First-principles data

amorphous HfO₂ with 6.7 OH per 100 Å² of surface, full inhibitor layer of butyltrihydroxysilane (bound by Si(nBu)(OH)3 + OH* → SiC4H11O3* + H2O), 1.19 nm² supercell, coverage of 4.2 molecules/nm² / r²SCAN+rVV10 (remark: one patch of a glass that a learned potential made; sensitive to the site; some protons have moved) / mean O-Hf bond length to the surface: 2.17 angstrom / mean Si-Hf bond length to the surface: 2.92 angstrom / mean qB of the largest adsorbed fragment of each molecule: -0.85 e / μ_cell(inhibited) − μ_cell(uninhibited), positive for the positive end outward: -0.18 e Å